Calculated properties

Formula; Space group; Theory; Remark; Top optical phonon [cm⁻¹]
LuMo5; P4/mmm; PBEsol; without LO-TO splitting; 262